[r2SCAN+rVV10] C4H18B10N2 (No. 15): electron density-of-states effective mass = 11 m₀, effective density of states for electrons at T = 300 K = 9.3e+20 cm^-3, ΔE to next CB = 0.01 eV, hole effective mass = 3.3 m₀, hole density-of-states effective mass = 5.1 m₀, VB effective density of states at 300 K = 2.9e+20 cm^-3
[r²SCAN] nickel sulfide (NiS2) (No. 58): electron density-of-states effective mass = 3.5 m₀, effective density of states for electrons at T = 300 K = 1.7e+20 cm^-3, energy separation to the next conduction band of the same spin = 0.23 eV, hole effective mass = 0.57 m₀, hole density-of-states effective mass = 1.7 m₀, VB effective density of states at 300 K = 5.5e+19 cm^-3
[r2SCAN+rVV10] rubidium potassium plutonium chloride (RbKPuCl6) (No. 163): electron density-of-states effective mass = 18 m₀, effective density of states for electrons at T = 300 K = 2e+21 cm^-3, energy separation to the next conduction band of the same spin = 0.00 eV, separation between Ec↑ and Ec↓ = 1.02 eV, hole effective mass = 14 m₀, hole density-of-states effective mass = 6.3 m₀
[r2SCAN+U] FeP3O9 (No. 2): electron density-of-states effective mass = 22 m₀, effective density of states for electrons at T = 300 K = 2.5e+21 cm^-3, energy separation to the next conduction band of the same spin = 0.01 eV, hole effective mass = 9.9 m₀, hole density-of-states effective mass = 6.9 m₀, VB effective density of states at 300 K = 4.6e+20 cm^-3
[r2SCAN+U] barium cobalt tin oxide (Ba3CoSn2O9) (No. 164): electron density-of-states effective mass = 6.2 m₀, effective density of states for electrons at T = 300 K = 3.9e+20 cm^-3, energy separation to the next conduction band of the same spin = 0.02 eV, hole effective mass = 2.1 m₀, hole density-of-states effective mass = 3.5 m₀, VB effective density of states at 300 K = 1.7e+20 cm^-3
[r²SCAN] MgKP3O9 (No. 146): electron density-of-states effective mass = 0.56 m₀, effective density of states for electrons at T = 300 K = 1.1e+19 cm^-3, ΔE to next CB = 2.79 eV, hole effective mass = 21 m₀, hole density-of-states effective mass = 28 m₀, VB effective density of states at 300 K = 3.7e+21 cm^-3
[r²SCAN] rubidium palladium indium fluoride (RbPdInF6) (No. 5): electron density-of-states effective mass = 33 m₀, effective density of states for electrons at T = 300 K = 4.8e+21 cm^-3, ΔE to next CB = 1.51 eV, hole effective mass = 32 m₀, hole density-of-states effective mass = 16 m₀, VB effective density of states at 300 K = 1.6e+21 cm^-3
[r²SCAN] potassium rhodium beryllium hydride (KRhBeH6) (No. 149): electron density-of-states effective mass = 1.4 m₀, effective density of states for electrons at T = 300 K = 4.2e+19 cm^-3, ΔE to next CB = 2.25 eV, hole effective mass = 1.0 m₀, hole density-of-states effective mass = 1.8 m₀, VB effective density of states at 300 K = 6e+19 cm^-3
[r²SCAN] ThMgAsN (R-3m): electron density-of-states effective mass = 0.49 m₀, effective density of states for electrons at T = 300 K = 8.7e+18 cm^-3, ΔE to next CB = 1.13 eV, hole effective mass = 1.4 m₀, hole density-of-states effective mass = 2.6 m₀, VB effective density of states at 300 K = 1e+20 cm^-3
[r²SCAN] strontium nickel neptunium sulfide (Sr2NiNpS5) (No. 36): electron density-of-states effective mass = 8.1 m₀, effective density of states for electrons at T = 300 K = 5.8e+20 cm^-3, energy separation to the next conduction band of the same spin = 0.00 eV, hole effective mass = 1.0 m₀, hole density-of-states effective mass = 2.0 m₀, VB effective density of states at 300 K = 7e+19 cm^-3
[r²SCAN] ordered In1.5Ga0.5F3 (No. 225): electron density-of-states effective mass = 1.8 m₀, effective density of states for electrons at T = 300 K = 5.9e+19 cm^-3, ΔE to next CB = 0.89 eV, hole effective mass = 7.8 m₀, hole density-of-states effective mass = 15 m₀, VB effective density of states at 300 K = 1.5e+21 cm^-3
[r²SCAN] potassium tantalum fluoride (KTaF6) (No. 225): electron density-of-states effective mass = 34 m₀, effective density of states for electrons at T = 300 K = 4.9e+21 cm^-3, ΔE to next CB = 0.00 eV, hole effective mass = 28 m₀, hole density-of-states effective mass = 43 m₀, VB effective density of states at 300 K = 7.2e+21 cm^-3
[r2SCAN+rVV10] PdCr(NH3)4O4 (I41/amd): electron density-of-states effective mass = 11 m₀, effective density of states for electrons at T = 300 K = 8.9e+20 cm^-3, ΔE to next CB = 0.00 eV, hole effective mass = 50 m₀, hole density-of-states effective mass = 30 m₀, VB effective density of states at 300 K = 4.1e+21 cm^-3
[r2SCAN+rVV10] HfK2Br4Cl2 (No. 12): electron density-of-states effective mass = 3.8 m₀, effective density of states for electrons at T = 300 K = 1.9e+20 cm^-3, ΔE to next CB = 0.15 eV, hole effective mass = 1.4 m₀, hole density-of-states effective mass = 2.9 m₀, VB effective density of states at 300 K = 1.2e+20 cm^-3
[r²SCAN] KNa2H3 (P-3m1): electron density-of-states effective mass = 1.5 m₀, effective density of states for electrons at T = 300 K = 4.6e+19 cm^-3, ΔE to next CB = 1.14 eV, hole effective mass = 2.5 m₀, hole density-of-states effective mass = 16 m₀, VB effective density of states at 300 K = 1.6e+21 cm^-3
[r²SCAN] A-site-ordered spinel Cr4InLiS8: electron density-of-states effective mass = 0.19 m₀, effective density of states for electrons at T = 300 K = 2e+18 cm^-3, energy separation to the next conduction band of the same spin = 0.76 eV, separation between Ec↑ and Ec↓ = 0.39 eV, hole effective mass = 4.6 m₀, hole density-of-states effective mass = 11 m₀